At the hybrid DFT (HSE06) level, Ta2V2WCr (P4mm) shows a lowest q = 0 optical phonon frequency ν_opt (minus sign if imaginary) of -34.98 cm⁻¹. According to SG4, PbSn5S6 (C2/m) has a lowest q = 0 optical phonon frequency ν_opt (minus sign if imaginary) of 40.90 cm⁻¹. According to HISS, SrMgZnGa2 (I-4m2) (+0.75% biaxial strain in the (110) plane) has a lowest q = 0 optical phonon frequency ν_opt (minus sign if imaginary) of 96.01 cm⁻¹. According to HSE06+D3, GeF4 (I-43m) (at 6 GPa) has a lowest q = 0 optical phonon frequency ν_opt (minus sign if imaginary) of 159.1 cm⁻¹. At the PET-OMAD-S (machine-learned potential) level, Cu5AuIn2 (I4/mmm) shows a lowest q = 0 optical phonon frequency ν_opt (minus sign if imaginary) of 30.83 cm⁻¹. At the hybrid DFT (HSE06) level, KGdTe2 (R-3m) (+1.6% uniaxial deformation along [0001]) shows a lowest q = 0 optical phonon frequency ν_opt (minus sign if imaginary) of 81.00 cm⁻¹. At the rev-vdW-DF2 level, PbBr3 (C2/m) shows a lowest q = 0 optical phonon frequency ν_opt (minus sign if imaginary) of 25.01 cm⁻¹. According to r²SCAN+D3(BJ), TiSnPtS6 (R3) (pressurized to 2 GPa) has a lowest q = 0 optical phonon frequency ν_opt (minus sign if imaginary) of -49.45 cm⁻¹. According to PET-OMAD-S (machine-learned potential), Y2W2Se9 (P-1) has a lowest q = 0 optical phonon frequency ν_opt (minus sign if imaginary) of 33.85 cm⁻¹. According to DFT (r2SCAN), WC-type MoP (biaxial ε_∥ = +3%, (11-20) plane) has a lowest q = 0 optical phonon frequency ν_opt (minus sign if imaginary) of 360.1 cm⁻¹. According to DFT (r2SCAN), Mo3Cu (P2/m) (with the lattice vectors of Mo3Ag) has a lowest q = 0 optical phonon frequency ν_opt (minus sign if imaginary) of 69.35 cm⁻¹. At the DFT-PBEsol level, InGa3AlAs5 (R3m) shows a lowest q = 0 optical phonon frequency ν_opt (minus sign if imaginary) of 36.80 cm⁻¹. According to GFN1-xTB (tight binding), pyrite-type TiO2 (Pa-3) has a lowest q = 0 optical phonon frequency ν_opt (minus sign if imaginary) of -273.5 cm⁻¹. According to PET-MAD-S 1.6 (machine-learned potential), Ba2LaAu (P4/mmm) has a lowest q = 0 optical phonon frequency ν_opt (minus sign if imaginary) of 45.00 cm⁻¹. According to PET-OMAD-S+D3(BJ) (machine-learned potential), BaAgSeF (P4/nmm) (+1% uniaxial deformation along [100]) has a lowest q = 0 optical phonon frequency ν_opt (minus sign if imaginary) of 57.69 cm⁻¹. At the DFT-PBEsol level, Zr2VFe3 (R-3m) (pressurized to 4 GPa) shows a lowest q = 0 optical phonon frequency ν_opt (minus sign if imaginary) of 145.0 cm⁻¹. At the vdW-DF3-opt2 level, CsZnAs (P-6m2) shows a lowest q = 0 optical phonon frequency ν_opt (minus sign if imaginary) of 61.54 cm⁻¹. At the DFT-PBEsol level, ScPt6Cu (P4/mmm) shows a lowest q = 0 optical phonon frequency ν_opt (minus sign if imaginary) of 81.57 cm⁻¹, an ab-plane electron-phonon resistivity at 300 K of 14.10 uOhm cm, a phonon contribution to the c-axis resistivity at 300 K of 16.87 uOhm cm, a λ of 0.386 and an average distance an electron travels between collisions at 300 K of 6.051 nm. According to DFT (r2SCAN), Zn3Cd2HgTe6 (P3m1) has a lowest q = 0 optical phonon frequency ν_opt (minus sign if imaginary) of 17.66 cm⁻¹. At the DFT-PBEsol level, Zr5Nb (C2/m) shows a lowest q = 0 optical phonon frequency ν_opt (minus sign if imaginary) of -33.36 cm⁻¹. According to SevenNet-0 (machine-learned potential), K4Ta3NbO12 (Im-3m) has a lowest q = 0 optical phonon frequency ν_opt (minus sign if imaginary) of -112.3 cm⁻¹. At the DFT (r2SCAN) level, HgZnSSe (Pmm2) shows a lowest q = 0 optical phonon frequency ν_opt (minus sign if imaginary) of 34.86 cm⁻¹, a direction-averaged lattice contribution to the thermal conductivity at 300 K of 2.039 W m⁻¹ K⁻¹ and a directionally averaged lattice thermal conductivity at 300 K without isotope scattering of 2.063 W m⁻¹ K⁻¹. According to hybrid DFT (HSE06), BaAgZnIn (R3m) has a lowest q = 0 optical phonon frequency ν_opt (minus sign if imaginary) of 57.09 cm⁻¹. According to DFT (r2SCAN), CoB (Cmcm) has a lowest q = 0 optical phonon frequency ν_opt (minus sign if imaginary) of 193.2 cm⁻¹.